Simulation summary

| compound | space group | case | functional | remark | EA [eV] |
|---|---|---|---|---|---|
| orthorhombic CaPbO3(001) surface | - | 11.3 Å thick | HISS | - | 5.1 |
| monoclinic YAgS2(100) surface | C2, no. 5 | 16.6 Å thick | PBEsol | - | 4.7 |
| MgBe2S3 | Cc | (010) surface, 5.5 Å film | WC | - | 2.8 |
| tetragonal BaCuBi(110) surface | I41md, no. 109 | 10.0 Å thick | PBEsol | - | 3.2 |
| monoclinic MnS6F2 | C2/m, no. 12 | free-standing 2D crystal, layer number N = 1 | rVV10 | not the ground state | 4.4 |
| monoclinic MgVI4 | P2/m, no. 10 | free-standing 2D crystal, layer number N = 1 | LDA | - | 3.9 |
| Rb4NiO4 | C2/m | (010) surface, 6.3 Å film | r²SCAN+rVV10 | - | 0.7 |
| monoclinic FrRbCu2Te2(010) surface | Cm, no. 8 | 8.7 Å thick | PBEsol | - | 2.5 |
| rhombohedral Sc6ReO12(10-11) surface | R-3, no. 148 | 11.7 Å thick | r2SCAN | - | 4.5 |
| trigonal BaPdSbO6(11-20) surface | P312, no. 149 | 10.5 Å thick | PBEsol | - | 6.6 |
| trigonal Cs3Bi2Cl9(0001) surface | P321, no. 150 | 9.4 Å thick | N12-SX | - | 2.7 |
| monoclinic BaScAuTe3(001) surface | P21/m, no. 11 | 9.6 Å thick | r2SCAN | - | 3.9 |
| Cu2HgGeS3Te | Cm | (010) surface, 11.9 Å film | HISS+SOC | - | 4.4 |
| monoclinic KAsF6(001) surface | C2/m, no. 12 | 12.6 Å thick | r2SCAN | - | 3.5 |
| trigonal AsP | P3m1, no. 156 | free-standing 2D crystal, layer number N = 1 | LDA | doubtful | 4.5 |
| monoclinic Rb2TeO2F4(110) surface | C2/m, no. 12 | 5.2 Å thick | r2SCAN | - | 1.7 |
| trigonal H2P2ZrO6 | P-3, no. 147 | free-standing 2D crystal, layer number N = 1 | HSE06+D3 | - | 1.5 |
| orthorhombic Ga3N2P(110) surface | Cmc21, no. 36 | 10.2 Å thick | TASK | - | 3.1 |
| monoclinic MgZn2Te3(010) surface | Cc, no. 9 | 13.2 Å thick | PBEsol | - | 3.4 |
| orthorhombic Tl2PdClBr3(010) surface | Amm2, no. 38 | 10.1 Å thick | HSE06 | - | 3.6 |
| rhombohedral CdHg2Zn2Se5(11-20) surface | R3m, no. 160 | 4.2 Å thick | HSE06 | - | 3.7 |
| monoclinic PbSbO2I(110) surface | P21/m, no. 11 | 11.0 Å thick | PBEsol | - | 3.6 |
| triclinic LiCl2(100) surface | P-1, no. 2 | 17.5 Å thick | HISS | - | 3.6 |
| monoclinic Mg2VBr6 | C2/m, no. 12 | free-standing 2D crystal, layer number N = 1 | LDA | - | 3.6 |